Formula; Space group; Functional; Remark; Highest-frequency Γ mode without LO–TO splitting [cm⁻¹]
NbWO5; Amm2, orthorhombic; CHGNet 0.3.0 (machine-learned potential); without LO-TO splitting; 695